{"formula": "ordered Ga0.75Al0.25P", "sg": "P-43m", "case": "H interstitial defect, ordered alloy, under the most favorable growth conditions for the defect, Δμ_H = -0.71 eV relative to the elemental phase", "xc": "r2SCAN with HSE06 band edges", "remark": "a lower state may be missing; not checked against measurements", "E_form at the VBM (q = +1) [eV]": 1.05, "E_form at the VBM (q = 0) [eV]": 2.85, "E_form at the VBM (q = -1) [eV]": 3.63, "energy of defect formation with the Fermi level at the gap centre [eV]": 2.19}